Within PBEsol, Mn1 Sn1 Te4 Tl2 in I-42m, tetragonal is found to have a magnetization M of 0.00 μ_B/atom. La1 P4 Sn3 in Pm-3m, cubic was studied in PBEsol (remark: doubtful), where its near-Fermi-level density of states (DOS, window half-width ≈ 0.4 eV) equals 0.387 states/eV per atom. Within r²SCAN, SnGe5N8 in Pm is found to have a calculated density of 5.418 g/cm3, a mean nearest-neighbor separation of 1.847 angstrom, a cell parameter a of 8.116 angstrom, a lattice parameter b of 3.136 angstrom, a cell length c of 8.201 angstrom and a lattice parameter β (conventional cell) of 119.3 °. ordered NaBr0.25Cl0.75 in Amm2, orthorhombic was studied in PBEsol (remark: doubtful: the cell and its end members may not have kept one structure), where its E_mix (ref. NaBr and NaCl, both P42/mnm) equals 1.953 meV atom⁻¹. hexagonal WC in P-6m2 was studied in PBEsol, where its near-Fermi-level density of states (DOS, window half-width ≈ 0.4 eV) equals 0.162 states/eV per atom. Nb1 Sc4 Si4 V3 in I-42m, tetragonal was studied in r²SCAN, where its magnetization M equals 0.20 μ_B/atom. Al1 As1 C2 Ti4 in P-6m2, hexagonal was studied in LDA, where its near-Fermi-level density of states (DOS, window half-width ≈ 0.2 eV) equals 0.577 states/eV per atom. B1 Ca1 Ni3 in P4mm, tetragonal was studied in r²SCAN, where its cell volume per atom equals 12.4 A^3/atom. L12 Ni3Ge in Pm-3m was studied in LDA+SOC (remark: doubtful: the average over energy may be far from the value at the Fermi level itself, and can even change the other way), where its near-Fermi-level density of states (DOS, window half-width ≈ 0.2 eV) equals 0.596 states/eV per atom. Ba1 Mg2 S2 Se1 in Immm, orthorhombic was studied in r²SCAN (remark: without LO-TO splitting), where its highest-frequency Γ mode without LO–TO splitting equals 305 cm-1. Heusler HfPd2Sn in Fm-3m was studied in PET-OMat-S (machine-learned potential) (remark: without LO-TO splitting), where its highest-frequency Γ mode without LO–TO splitting equals 138 cm-1. C1 Sb1 Sc2 in P63/mmc, hexagonal was studied in HSE06 (remark: without LO-TO splitting), where its highest-frequency Γ mode without LO–TO splitting equals 533 cm-1. Be1 Mg3 S3 Se1 in Cm, monoclinic was studied in PBEsol, where its CBM effective mass equals 0.27 m_e. As3 In4 N1 in P3m1, trigonal (under an applied pressure of 6 GPa) was studied in HISS, where its calculated band gap equals 0.00 eV. Within rev-vdW-DF2, r-BN in R3m, rhombohedral (under an applied pressure of 3 GPa) is found to have a softest optical mode frequency at q = 0 (negative if unstable) of 724.6 cm-1 and a directionally averaged lattice thermal conductivity at room temperature without isotope scattering of 375.8 W m-1 K-1. Ba1 Ca1 F6 Sr1 in Imm2, orthorhombic was studied in r2SCAN50 (remark: doubtful: it includes the strain energy of another functional's geometry), where its E_mix (ref. Ba2CaF6 and Sr2CaF6, both Immm) equals 10.50 meV atom⁻¹. Hf2Nb2Zn in I4/mmm was studied in LDA, where its calculated band gap equals 0.00 eV. Within MACE-MPA-0 (machine-learned potential), MnFeCoSi in F-43m is found to have a softest optical mode frequency at q = 0 (negative if unstable) of 226.0 cm-1. Within PET-MAD-S 1.6 (machine-learned potential), K2SnBr4 in C2/m is found to have a bulk modulus K of 14 GPa. Bi1 Ge1 Y1 in Cmcm, orthorhombic was studied in r²SCAN, where its enthalpy of formation equals -0.66 eV per atom. Within HSE06+D3, O8 Ti1 W2 in P-3m1, trigonal (using the HfW2O8 cell parameters) is found to have a calculated minimum direct band gap of 3.957 eV. Au2 In1 Sb1 in R-3m, rhombohedral ([1-100] axis strained by +2.4%, remaining dimensions unchanged) was studied in PET-OMat-S (machine-learned potential) (remark: doubtful: it relaxed to a cell whose proportions differ from the given one's by over 8%; without LO-TO splitting), where its highest-frequency Γ mode without LO–TO splitting equals 95 cm-1. Al1 Ga2 N2 P1 in P3m1, trigonal was studied in SCAN, where its near-Fermi-level density of states (DOS, window half-width ≈ 0.2 eV) equals 0.058 states/eV per atom. Within PBEsol, O4 Pt1 Ru1 in Cmmm, orthorhombic ((001)-plane biaxial strain: +1.2%) is found to have a softest optical mode frequency at q = 0 (negative if unstable) of 103.7 cm-1. AlB2-type ZrB2 was studied in r²SCAN, where its ρλ along the c-axis equals 24.02 10⁻¹⁶ Ω m². Within LDA, Al4 As3 Ga1 P2 in I-4m2, tetragonal (-1.5% uniaxial deformation along [110]) is found to have a calculated band gap of 1.30 eV. Within HSE06+D3, Br1 Cl2 I3 Y2 in P1, triclinic is found to have a calculated density of 3.622 g/cm3, a mean nearest-neighbor separation of 2.803 angstrom, a cell parameter a of 7.133 angstrom, a lattice parameter b of 7.424 angstrom, a cell length c of 7.279 angstrom and an average bond length from Br to its 2 closest atoms of 2.799 angstrom. Ag1 Al1 Mo1 Ti1 in Pmmm, orthorhombic was studied in PBEsol, where its near-Fermi-level density of states (DOS, window half-width ≈ 0.2 eV) equals 0.537 states/eV per atom, its average Fermi velocity equals 3.222 10⁵ m/s, its Voigt–Reuss–Hill shear modulus equals 65.89 GPa, its Hill Young's modulus E_H equals 174.2 GPa, its direction-averaged Drude plasma frequency equals 3.618 eV and its direction-averaged ρλ equals 17.61 10⁻¹⁶ Ω m². Within HSE06, Al1 La2 in P4/mmm, tetragonal is found to have a cell volume per atom of 31.3 A^3/atom. Within PBEsol, Al1 As1 B3 N3 in Amm2, orthorhombic (under an applied pressure of 1.5 GPa) is found to have a near-Fermi-level density of states (DOS, window half-width ≈ 0.2 eV) of 0.109 states/eV per atom. Within HSE06, Cl4 Mg1 Na2 in Cmmm, orthorhombic is found to have a calculated band gap of 6.67 eV. Ba2 Bi1 Hg1 Sb1 in P21/m, monoclinic was studied in BLYP, where its cell volume per atom equals 42.2 A^3/atom.